Sr2Pt2Al3 in C2/m
functional: r²SCAN
cell parameter a: 11.47 Å
length of lattice vector b: 4.185 Å
c lattice constant: 7.551 Å
ρ: 6.897 g/cc
average nearest-neighbor distance: 2.724 Å
conventional-cell β: 120.9 °

(100) TbOCl surface in P4/nmm, 5.8 Å thin film
functional: GGA-PBEsol
maximum local spin moment: 5.799 μ_B

Ge2Si3C3 in Pm, B substituting for C (site 1 of 3), 1 in 12
functional: DFT-LDA
remark: doubtful: it includes the strain energy of another functional's geometry
substitutional energy: -0.79 eV

K2ScRuO6 in Fm-3m, La substituting for Sc, 1 in 4
functional: HSE
remark: doubtful: the cells may be in different spin or electronic states, so their differences needn't come from the stated change
electronic density of states near the Fermi level (within about 0.4 eV): 0.309 states/eV per atom

Ba$_{2}$MgSbO$_{6}$ in Fm$\bar{3}$m, manganese substitutional on antimony (Mn$_\text{Sb}$), 1 out of 4
functional: r²SCAN
cell parameter a: 8.140 Å
average distance from the dopant site to its 6 nearest neighbors: 1.869 Å
per-atom volume change ΔV/V$_{0}$: -1.964 %

Sr$_{3}$Ag$_{8}$In$_{3}$ in C2/m
functional: HSE
electronic density of states near the Fermi level (within about 0.4 eV): 0.399 states/eV per atom

(11$\bar{2}$0) Fe$_{3}$Co$_{2}$Ni surface in P3m1, 4.9 Å thin film
functional: HISS
remark: not the ground state
maximum local spin moment: 3.364 μ_B

(100) Ba$_{2}$Fe$_{2}$OSe$_{2}$F$_{2}$ surface in I4/mmm, 4.1 Å thin film
functional: HSE
theoretical band gap: 1.86 eV

NbWSe$_{3}$Te in P3m1, antimony substitutional on tellurium (Sb$_\text{Te}$) (site 2 of 2), 1 out of 6
functional: PET-OMat-S (machine-learned potential)
remark: doubtful: it includes the strain energy of another functional's geometry
substitutional energy: 0.90 eV

TaRhCuGa in F-43m, (110) surface, 8.6 Å film
functional: r²SCAN
remark: doubtful
vacuum work function: 4.70 eV

Hf$_{5}$BN$_{4}$ in I4/m
functional: HSE
electronic density of states near the Fermi level (within about 0.4 eV): 0.204 states/eV per atom

(11$\bar{2}$0) Ba$_{2}$RhNi$_{2}$ surface in R$\bar{3}$m, 8.5 Å thin film
functional: GGA-PBEsol
surface energy σ: 0.86 J/m²